First-principles data

In3Ga5P2As6 (Cm), Bi substituting for As (site 2 of 6), 1 in 18 | PET-OMat-S (machine-learned potential) | substitution energy 0.96 eV
Au3Cu (Pm-3m), Re substituting for Cu, 1 in 8 | PBEsol | substitution energy 2.93 eV
cinnabar (mercury sulfide) (P3221, trigonal), sulfur-site tin, sublattice concentration 1/12 | rVV10 | substitution energy 1.46 eV
rhombohedral Nb3Mo3PtAl (R3, rhombohedral), aluminum-site lead, sublattice concentration 1/4 | r2SCAN | substitution energy 1.82 eV
cubic pyrochlore calcium pyrotantalate, tantalum-site silver, sublattice concentration 1/8 | OFR2 (remark: doubtful: it includes the strain energy of another functional's geometry) | substitution energy 11.85 eV
trigonal BaMgZn2Ga2 (P-3m1, trigonal), zinc-site aluminum, sublattice concentration 1/18 | PBEsol | substitution energy 0.08 eV
NbRhSi (Pnma), Co substituting for Rh, 1 in 8 | GAM (remark: doubtful: it includes the strain energy of another functional's geometry) | substitution energy 0.65 eV
trigonal VSn3S4Te4 (P3m1, trigonal), sulfur-site antimony (site 4 of 4), sublattice concentration 1/12 | BEEF-vdW (remark: doubtful: it includes the strain energy of another functional's geometry) | substitution energy 1.23 eV
tetragonal Ca2MgCu3As4 (P-4m2, tetragonal), copper-site gold (4-fold site), sublattice concentration 1/12 | r2SCAN+rVV10 (remark: doubtful: it includes the strain energy of another functional's geometry) | substitution energy -0.14 eV
WMoS3Se, selenium-site bromine in a sheet, sublattice concentration 1/6 | rev-vdW-DF2 (remark: doubtful: it includes the strain energy of another functional's geometry) | substitution energy 1.20 eV
orthorhombic Cd4Zn3S7 (Imm2, orthorhombic), sulfur-site antimony (site 4 of 7), sublattice concentration 1/14 | HSE06 | substitution energy 3.00 eV
Bi2S3O12 (C2/c), Sb substituting for Bi, 1 in 4 | PBEsol (remark: doubtful: the cell isn't fully relaxed) | substitution energy 0.72 eV
CuAl3As2Se2 (P-4m2), S substituting for As, 1 in 8 | HSE06 (remark: doubtful: it includes the strain energy of another functional's geometry) | substitution energy 0.85 eV
monoclinic Sn2HgSe3 (C2/c, monoclinic), selenium-site arsenic (4-fold site), sublattice concentration 1/12 | PBEsol | substitution energy 0.92 eV
orthorhombic PbO2 (lead dioxide) (Pnma, orthorhombic), lead-site iridium, sublattice concentration 1/8 | r2SCAN+SOC (remark: doubtful: it includes the strain energy of another functional's geometry) | substitution energy 0.02 eV
triclinic Hg6SSe5 (P1, triclinic), selenium-site bromine (site 5 of 5), sublattice concentration 1/10 | PET-OMat-S+D3(BJ) (machine-learned potential) | substitution energy -0.62 eV